Computed values

When BaHI [P4/nmm] is calculated with DFT-r2SCAN, the magnetic moment is 0.00 μ_B/atom. When ThP₂ [P4/nmm] is calculated with r²SCAN+rVV10, the magnetic moment is 0.00 μ_B/atom. When Rh₇B₃ [P6₃mc] is calculated with DFT-r2SCAN, the magnetic moment is 0.00 μ_B/atom. We ran r²SCAN+D4 on zirconium nitride fluoride [P4/nmm] and found that its magnetic moment is 0.00 μ_B/atom. When tetragonal BaNi2As2 [I4/mmm] is calculated with DFT-r2SCAN, the magnetic moment is 0.00 μ_B/atom. We ran r²SCAN+rVV10 on SrAg₂S₂ [I4₁/amd] and found that its magnetic moment is 0.00 μ_B/atom. We ran DFT-r2SCAN on rubidium niobate [R3m] and found that its magnetic moment is 0.00 μ_B/atom. We ran DFT-r2SCAN on RbLaS₂ [R3̄m] and found that its magnetic moment is 0.00 μ_B/atom. When LuOCl [R-3m] is calculated with optB86b-vdW, the magnetic moment is 0.00 μ_B/atom. We ran DFT-r2SCAN on La2CuGaSi [Imm2] (remark: the magnetic order is undecided) and found that its magnetic moment is 0.17 μ_B/atom. When NaSr6N3I4 [R-3m] is calculated with r²SCAN+rVV10, the magnetic moment is 0.00 μ_B/atom. When BaIr₂Ge₂ [I4/mmm] is calculated with DFT-r2SCAN, the magnetic moment is 0.00 μ_B/atom. We ran DFT-r2SCAN on nickel disulfide [P3̄m1] and found that its magnetic moment is 0.00 μ_B/atom. We ran DFT-r2SCAN on ThSi2 [I41/amd] and found that its magnetic moment is 0.00 μ_B/atom. When ThUGa₆ [Fm3̄m] is calculated with DFT-PBE, the magnetic moment is 0.32 μ_B/atom. We ran DFT-r2SCAN on YTi₆Rh₃ [Pmma] and found that its magnetic moment is 0.00 μ_B/atom. When ThFeH6 [R-3m] is calculated with DFT-r2SCAN, the magnetic moment is 0.00 μ_B/atom. When Co₂GaGe₂ [P3̄m1] is calculated with DFT-PBE, the magnetic moment is 0.00 μ_B/atom. When LuYO₂Br₂ [Pmma] is calculated with DFT-r2SCAN, the magnetic moment is 0.00 μ_B/atom. When Sr2NiNbO6 [R-3] is calculated with DFT-r2SCAN (remark: the magnetic order is undecided), the magnetic moment is 0.00 μ_B/atom. When CaTc₃Rh₃P₄ [P6̄m2] is calculated with DFT-PBEsol, the magnetic moment is 0.00 μ_B/atom. When OsPtSi [Pnma] is calculated with DFT-r2SCAN, the magnetic moment is 0.00 μ_B/atom. When Ba₂MnO₃ [C2/c] is calculated with r²SCAN+U, the magnetic moment is 0.00 μ_B/atom. We ran r²SCAN+rVV10 on CuBeBr3 [C222] and found that its magnetic moment is 0.00 μ_B/atom. When Na₃La₂Th [P3̄m1] is calculated with BEEF-vdW, the magnetic moment is 0.00 μ_B/atom. We ran DFT-PBE on Ca₃AuN [Pm3̄m] and found that its magnetic moment is 0.00 μ_B/atom. We ran DFT-r2SCAN on La₂NiGa₃ [P6/mmm] and found that its magnetic moment is 0.00 μ_B/atom. When ThS₂Cl₂ [C2/m] is calculated with HSE06+D3, the magnetic moment is 0.00 μ_B/atom. We ran r²SCAN+rVV10 on aluminium vanadate [R32] and found that its magnetic moment is 0.00 μ_B/atom. We ran DFT-r2SCAN on CaSn(BO₃)₂ [R3̄] and found that its magnetic moment is 0.00 μ_B/atom. When Pb2SnF6 [Cmcm] is calculated with r²SCAN+rVV10, the magnetic moment is 0.00 μ_B/atom. We ran DFT-r2SCAN on MoSbAs [C2/m] and found that its magnetic moment is 0.00 μ_B/atom.